Within r2SCAN+rVV10, AlB2-type yttrium diboride [P6/mmm] is found to have a mean density of states in a window of roughly ±0.2 eV centred on EF of 0.284 states/eV per atom and an average Fermi velocity of 6.587 10⁵ m/s.